| compound | symmetry | system | functional | remark | result |
|---|---|---|---|---|---|
| Ga5InP5Sb | P3m1 | - | PBEsol | - | shear modulus (Hill average) 39.53 GPa; Young's modulus (Hill average) 100.0 GPa; elastic constant C11 124.9 GPa; elastic constant C12 47.90 GPa; elastic constant C13 34.83 GPa; elastic constant C33 155.1 GPa |
| Ca10CuAg | I4/mmm | +1.2% biaxial strain in the (110) plane | PBEsol | without LO-TO splitting | top optical phonon 181 cm-1 |
| SeTe3TiZr | P3m1 | constrained to the TiMoSeTe3 lattice | MS1 | - | density of states within about 0.2 eV of the Fermi level 0.445 states/eV per atom |
| Sc6GaN7 | R-3 | - | EV93 | - | hole mass (harmonic mean over directions) 0.406 m_e |